Calculations on an ultrathin sheet of PbCdTe₂ (lead cadmium telluride) [#160] (2 monolayers) with r2SCAN+D3(BJ) yield a mean distance to the nearest neighbour of 2.881 Å, a height between the outermost atoms of 13.95 Å and a mean spacing of the layers of 8.606 Å.